Calculated properties

r2SCAN+rVV10 shifted to the HSE06 gap gives C15H10F5NO (Cc) a refractive index at long wavelengths of 1.71, an electronic permittivity of 2.93, a refractive index at 589 nm of 1.75, a birefringence at long wavelengths of 0.222, a birefringence at 589 nm of 0.251 and a Abbe number of 24.

r2SCAN+rVV10 shifted to the HSE06 gap predicts that triclinic C20H36N4O10 (P-1) has a refractive index at long wavelengths of 1.61, an electronic permittivity of 2.60, a refractive index at 589 nm of 1.63, a birefringence at long wavelengths of 0.222, a birefringence at 589 nm of 0.236 and a Abbe number of 49.

r2SCAN+rVV10 shifted to the HSE06 gap gives orthorhombic K2PbCl4 (Pbam) a refractive index at long wavelengths of 1.76, an electronic permittivity of 3.11, a refractive index at 589 nm of 1.80, a birefringence at long wavelengths of 0.030, a birefringence at 589 nm of 0.034 and a Abbe number of 27.

r2SCAN+rVV10 shifted to the HSE06 gap predicts that monoclinic Rb3PmTb2Te6 (C2/m) has a refractive index at long wavelengths of 2.48, an electronic permittivity of 6.14, a refractive index at 589 nm of 2.78, a birefringence at long wavelengths of 0.161, a birefringence at 589 nm of 0.296 and an onset of direct absorption at 1 per μm of 2.79 eV.